W adatom on pseudomorphic 2 ML Zn/Cu(111); GGA-PBEsol (remark: not checked against measurements; the adatom is metastable, as it's lower once it enters or rearranges the surface; functionals disagree on its spin; the added element's arrangement is assumed); adatom migration barrier for hopping in the most favourable direction 0.959 eV
4H-silicon carbide, fluorine-silicon pair (F_{i}–Si_{C}), in its lowest form at each charge; HSE06 hybrid DFT (remark: not checked against measurements); ΔE^f (q = +3, EF = Ev, hydrostatic, ΔV/V0 = -1.5%) 382 meV; ΔE^f (q = +3, EF = Ev, hydrostatic, ΔV/V0 = +1.5%) -375 meV; E_form(ε_biax = -2%) − E_form(ε_biax = 0), (001) plane, q = +3, EF = EV 1534 meV; E_form(ε_biax = +2%) − E_form(ε_biax = 0), (001) plane, q = +3, EF = EV -994 meV; E_form(ε = -1%) − E_form(ε = 0), uniaxial σ ∥ [100], q = +3, EF = EV, lowest-energy orientation 424 meV; E_form(ε = +1%) − E_form(ε = 0), uniaxial σ ∥ [100], q = +3, EF = EV, lowest-energy orientation -170 meV
amorphous ternary oxide containing indium and gallium in a mole ratio of 1 to 2, O atom (bonded to 1 In and 3 Ga at 1.93 to 2.43 Å), defect-free, quenched sample 3; LAK on r2SCAN geometries (remark: such values missed their lab check; a learned potential made the glass; the sign means little, as η is near 1); ¹⁷O quadrupole coupling constant (C_Q) 2.77 MHz
amorphous ternary oxide containing indium and zinc in a mole ratio of 5 to 1, O atom (bonded to 3 In; 3.40 Å from the defect) at an O vacancy holding two H (charge 0; as two H on metals; the missing O was bonded to 2 In and 1 Zn; nearest metals Zn at 2.0 Å, In at 2.2 Å, In at 2.5 Å, Zn at 2.7 Å and In at 3.5 Å); HSE06 on r2SCAN geometries (remark: such values missed their lab check; a learned potential made the glass; includes a lasting rearrangement of the glass); ¹⁷O quadrupole coupling constant (C_Q) -3.82 MHz
molybdenum disilicide (No. 139), rhenium replacing silicon (ReSi); r2SCAN meta-GGA; partial charge on rhenium from Bader analysis -0.20 e; Re magnetic moment 0.9 μB; relaxation volume ΔV_rel 6.5 Å³; shortest Re-Mo interatomic distance 2.53 Å; shortest Re-Si interatomic distance 2.64 Å
gas-phase dissociative ionization e⁻ + ScCl2(NEtMe) → ScCl2⁺ + NEtMe + 2 e⁻; CCSD(T)//ωB97X-D3(BJ) (remark: not checked against measurements); Eth (thermochemical, 0 K) 11.22 eV
c-silicon, tellurium-indium pair (TeSi–InSi), net spin 0 μB at charge +1 and 1 μB at charge 0; DD-r2SCAN + one-dimensional multiphonon theory with HSE06 coupling (remark: depends on the cell's size; from an extrapolated curve; near or past the s-wave limit, so it only shows fast capture; such values missed their lab check badly, and real capture can be far faster); σn (direct multiphonon, 300 K, q = +1) 4.4e-14 cm²
amorphous SiO2 surface with 4.1 OH groups per nm², band of the skeletal bend at N bonded to two C and Hf (mixed with the skeletal bend at Hf bonded to N and three O; one mode per cell) at the reacting site after the step (O)2Hf(NEtMe)2* + H2O → (O)2Hf(NEtMe)(OH)* + HNEtMe (earlier: Hf(NEtMe)4 binds at O-H and loses NEtMe as HNEtMe, then the grafted group loses NEtMe as HNEtMe to another O-H), 1.5 nm² cell; r2SCAN+rVV10 (remark: one small patch, and a learned potential made the glass; the product may have lower forms); fraction of the band's vibrational character from the assigned motion 39 %
reaction ZrCpCl3* + SiI3* → ZrCpCl2* + SiClI3* on Si-terminated ZrSi2(021) (axes c < a < b); rev-vdW-DF2 (remark: this method puts whole depositions too far uphill); reaction energy with each species adsorbed separately 0.55 eV
Cl-covered Ge(001)-2×1, reaction AsH3(g) + Cl* → AsH2* + HCl(g) (exchange with a surface group; the two bonds swap partners) at a surface Sn atom next to Ge, 2.56 nm² cell; transition-state theory on RPBE//r2SCAN+rVV10 (remark: not checked against measurements); decadic logarithm of the rate per available site in 1/s, from the gas phase over the barrier, at 1 Torr and 300 °C -11.2; decadic logarithm of the rate per available site in 1/s, from the gas phase over the barrier, at 1 Torr and 400 °C -9.2; decadic logarithm of the rate per available site in 1/s, from the gas phase over the barrier, at 1 Torr and 500 °C -7.7
cluster of 2 Sn atoms on the bare NiAl(110) surface, lowest flat-lying form; r2SCAN+rVV10; shortest intracluster Sn–Sn distance 3.40 Å; shortest bond length to surface Ni 2.64 Å; total Bader charge of the cluster 0.23 e; μ_spin(cluster), Hirshfeld 0.0 μB; cluster adhesion energy referenced to the unrelaxed gas-phase cluster in its supported shape (positive means bound) 6.29 eV
fluorinated m-ZrO2(-111) with 18.0 F/nm², ligand transfer F* + CCl4 → Cl* + CFCl3, which hands Cl to a top Zr atom (originally bonded to 5 F and 3 O), 1.33 nm² cell; HSE06-D3(BJ)//r2SCAN+rVV10 (remark: r2SCAN+rVV10 missed its lab check on barriers; the saddle may be that of another motion; the starting site has a lower form; the surface is metastable, as it has a lower form); intrinsic activation energy (relative to the adsorbed reactant) 0.95 eV; TS energy relative to separated reactants 0.42 eV; reverse barrier from an intermediate 0.38 eV
HfZrO4 (Pc), Cr on Hf's site, polar orthorhombic phase, Hf and Zr in alternate (001) planes, charge -2, spin 2, about C1 symmetry, nucleus: O with 2 Zr at 1.95 to 2.05 Å and 1 Cr at 2.28 Å, 2.28 Å from the atom with the most spin; r2SCAN on HSE06 geometries; eQV_zz/h at the ¹⁷O nucleus 0.96 MHz; net spin within the atom's Voronoi cell 0.052 electrons
reactant complex of the gas-phase ligand exchange AlH(CH3)2 + Al(N(CH3)2)3 → AlH(N(CH3)2)(CH3) + Al(N(CH3)2)2(CH3), singlet; ωB97X-D3(BJ); Al-C internuclear distance for the bond broken in going from reactants to products 1.96 Å; MBO of the Al–C bond that breaks in the reaction 1.15; Al-N internuclear distance for the bond broken in going from reactants to products 1.95 Å; MBO of the Al–N bond that breaks in the reaction 0.65; distance between the Al and N atoms that become bonded in the reaction 1.95 Å; Al–N Mayer BO (bond made in the reaction) 0.62
hydrolytic Si-O bond cleavage in SiH(SiH3)2-OH, representing silicon, by water in water, 3 further explicit waters, in pure water, associative path; r2SCAN-D4/SMD//B3LYP-D4 (remark: this method missed its lab check); Gibbs free energy barrier at 25 °C (largest rise from the reactants or any preceding minimum) 82.2 kJ/mol; lg(k/s⁻¹) per bond from Eyring theory in pure H2O at 25 °C -1.6
gaseous borazine; G0W0@ωB97X-D3(BJ)//ωB97X-D3(BJ); vertical ionization energy from occupied level 7 (counted from the HOMO, degenerate levels as one) 18.7 eV